Calculated properties

According to r²SCAN+rVV10, Mg1 Sn1 Te2 in P3m1 has a Mg-projected ⟨ωph⟩ of 219 cm-1, a Sn-projected ⟨ωph⟩ of 83 cm-1 and a Te-projected ⟨ωph⟩ of 88 cm-1.